Calculated properties

| compound | system | functional | remark | result |
|---|---|---|---|---|
| K atom dissolved interstitially in amorphous Ta2O5 | q = +1, cell-to-cell mean | DFT (r2SCAN) | a learned potential made the glass | QTAIM charge of K at the start of migration 0.87 e; M_tot (initial state of migration) 0 μ_B; d_min(K–X), X = any atom, migration initial state 2.54 Å; strain energy of the glass in the initial state of migration 0.32 eV |
| single K interstitial in amorphous SiO2 containing one OH group for every six Si atoms | q = +1, cell-to-cell mean | DFT (r2SCAN) | the glass is a bond-switching model | QTAIM charge of K at the start of migration 0.91 e; M_tot (initial state of migration) 0 μ_B; d_min(K–X), X = any atom, migration initial state 2.69 Å; strain energy of the glass in the initial state of migration 0.36 eV |
| interstitial K in a-SiCN:H with 39 at.% H | q = +1, cell-to-cell mean | DFT (r2SCAN) | the glass is a bond-switching model | q_Bader(K) at the migration saddle 0.89 e; total magnetic moment at the transition state of migration 0 μ_B; NN distance of K (migration transition state, TS) 2.36 Å; strain energy of the glass at the transition state of migration 0.33 eV |
| an extra K atom in amorphous TiSi2O6 | charge +1, mean over cells | DFT (r2SCAN) | a learned potential made the glass | QTAIM charge of K at the start of migration 0.92 e; M_tot (initial state of migration) 0 μ_B; d_min(K–X), X = any atom, migration initial state 2.79 Å; strain energy of the glass in the initial state of migration 0.26 eV |